1. PtCu3Al4 (Im-3m): LAK density of states within about 0.2 eV of the Fermi level 0.186 states/eV per atom
2. WV3C2N2 (P-6m2): LDA density of states within about 0.2 eV of the Fermi level 0.736 states/eV per atom, largest spin moment on one atom 0.000 μB
3. TaMoRh8 (Cmmm): MS-B86bl density of states within about 0.2 eV of the Fermi level 1.010 states/eV per atom
4. Mo3W3Si2 (R32): r²SCAN density of states within about 0.2 eV of the Fermi level 0.432 states/eV per atom
5. MgY2 (I4/mmm): HSE06 density of states within about 0.2 eV of the Fermi level 0.732 states/eV per atom, mean Fermi velocity 2.879 10⁵ m/s, shear modulus (Hill average) 33.29 GPa, Young's modulus (Hill average) 79.30 GPa, elastic constant C11 74.51 GPa, elastic constant C12 28.92 GPa
6. Mn3N (P-6m2): PBEsol density of states within about 0.2 eV of the Fermi level 0.675 states/eV per atom, mean Fermi velocity 3.350 10⁵ m/s, shear modulus (Hill average) 214.4 GPa, Young's modulus (Hill average) 531.8 GPa, elastic constant C11 619.4 GPa, elastic constant C12 191.4 GPa
7. LaNiRuGe2 (P4/nmm), keeping the LaNiRuSn2 lattice: vdW-DF density of states within about 0.2 eV of the Fermi level 0.595 states/eV per atom
8. Zr4InGaC2 (R-3m): HSE06 density of states within about 0.2 eV of the Fermi level 0.243 states/eV per atom
9. body-centered cubic Ge (Im-3m): r²SCAN density of states within about 0.2 eV of the Fermi level 0.481 states/eV per atom, mean Fermi velocity 16.20 10⁵ m/s
10. CrB-type ScSi: SCAN density of states within about 0.2 eV of the Fermi level 0.485 states/eV per atom, mean Fermi velocity 4.620 10⁵ m/s
11. VRh (Cmmm): revTPSS density of states within about 0.2 eV of the Fermi level 0.721 states/eV per atom, mean Fermi velocity 2.791 10⁵ m/s
12. Ni2CoCuSn4 (P-3m1): SCAN+rVV10 density of states within about 0.2 eV of the Fermi level 0.563 states/eV per atom
13. Fe2Ga (P-3m1): r²SCAN density of states within about 0.2 eV of the Fermi level 0.306 states/eV per atom, mean Fermi velocity 6.846 10⁵ m/s, spin polarisation near the Fermi level 17.71 %, shear modulus (Hill average) 69.49 GPa, Young's modulus (Hill average) 181.9 GPa, elastic constant C11 300.2 GPa
14. CoSe (I4/m): PBEsol density of states within about 0.2 eV of the Fermi level 0.768 states/eV per atom
15. quaternary Heusler CrFeCoGe, (001) in-plane biaxial strain of +1.6%: SCAN+rVV10 (remark: doubtful: the cells may be in different spin or electronic states, so their differences needn't come from the stated change) density of states within about 0.2 eV of the Fermi level 0.446 states/eV per atom, mean Fermi velocity 2.067 10⁵ m/s, spin polarisation near the Fermi level 99.34 %, largest spin moment on one atom 2.301 μB
16. PdPtNi4B2 (Amm2), (001) in-plane biaxial strain of -0.8%: PBEsol density of states within about 0.2 eV of the Fermi level 0.657 states/eV per atom, energy relative to the unstrained cell 1.143 meV/atom, mean in-plane stress, positive in tension -2.254 GPa
17. FePt2Pd6 (C2/m): HSE06 density of states within about 0.2 eV of the Fermi level 0.490 states/eV per atom, spin polarisation near the Fermi level -52.05 %, largest spin moment on one atom 3.847 μB
18. ScCu2Ga4 (I4/mmm), 8 GPa: r²SCAN density of states within about 0.2 eV of the Fermi level 0.360 states/eV per atom
19. HfSn2 (Cmcm), +3% [001]/[010] shear strain: WC density of states within about 0.2 eV of the Fermi level 0.383 states/eV per atom
20. NiTaNb2W4 (C2/m), (001) in-plane biaxial strain of -3%: r²SCAN density of states within about 0.2 eV of the Fermi level 0.736 states/eV per atom, energy relative to the unstrained cell 37.63 meV/atom, mean in-plane stress, positive in tension -12.76 GPa
21. NiPtCu6 (P4/mmm): PBEsol+SOC density of states within about 0.2 eV of the Fermi level 0.526 states/eV per atom
22. VNbCN (C2/m): mBEEF density of states within about 0.2 eV of the Fermi level 0.359 states/eV per atom
23. SnSeTe (C2/m), +1% biaxial strain in the (100) plane: HSE06 (remark: doubtful: the average over energy may be far from the value at the Fermi level itself, and can even change the other way) density of states within about 0.2 eV of the Fermi level 0.305 states/eV per atom
24. InGa4P2N2Sb (Cm), 5 GPa: LDA density of states within about 0.2 eV of the Fermi level 0.100 states/eV per atom